Simulation summary

compound	system	method	remark	¹¹⁵In C_Q [MHz]
InGaZnO4 (amorphous, low density, 5.53 g/cm³)	In atom (bonded to 4 O at 2.01 to 2.14 Å), defect-free, quenched sample 7	r²SCAN with semicore states	such values missed their lab check, which had only other elements; a learned potential made the glass	347
amorphous In-Ga-Zn oxide (In:Ga:Zn = 2:1:1)	In atom (bonded to 6 O at 2.10 to 2.49 Å), defect-free, quenched sample 2	HSE06 on r²SCAN geometries	such values missed their lab check, which had only other elements; a learned potential made the glass	244